Computed values

| Crystal | Symmetry | Case | Method | Substitution energy E_sub [eV] |
|---|---|---|---|---|
| HfW2TiSi4 | Pm, no. 6 | substitutional Ga on the Si site (site 1 of 4), substituted fraction x = 1/16 | PBEsol | 0.84 |